Nb₂PtAl₃ (10-10) surface (space group No. 194), 13.5 Å film | BEEF-vdW | density of states within about 0.2 eV of the Fermi energy 0.533 states/eV per atom
Mg2HgZnS4 (space group I-42m), Au substituting for Zn, 1 in 5 | hybrid DFT (HSE06) | theoretical largest eigenvalue gap in the neighborhood of the Fermi level 1.541 eV | net spin magnetic moment per cell 1 Bohr magnetons | maximum atom-resolved spin moment 0.298 Bohr magnetons
CrPd₅P (space group No. 123), neutral Vac_Cr, 28-atom cell | PBEsol+DMFT | largest paramagnetic-state d-shell local moment at long times 4.198 Bohr magnetons | largest equal-time local magnetic moment of any d shell 4.310 Bohr magnetons
MnBi₂GeS₆ (space group No. 146), neutral Vac_S (2-fold site), 30-atom cell | DFT (r2SCAN) (remark: not the ground state; doubtful: the cells may differ in a second way, such as a distortion that only some of them made, so their differences needn't come from the stated change) | avg. 1NN radial relaxation around the defect (+ outward, − inward) 0.177 angstrom | max. displacement of host atoms 0.434 angstrom
Ba₂In₂Bi₂P (space group No. 12) | PET-OMAD-S (machine-learned potential) (remark: without LO-TO splitting) | highest optical phonon frequency at Γ 284 cm^-1
Rb₄Li₄SeSTe₂ (space group No. 107) | PET-OMat-S (machine-learned potential) | compression modulus 19 GPa
Al₃GaSe₂S₂Te₂ (space group No. 1) | DFT (r2SCAN) | formation energy from the elements -0.88 eV per atom
Rh₃Cu₄ (110) surface (space group No. 139), 5.7 Å film | DFT-PBEsol | work function 5.00 eV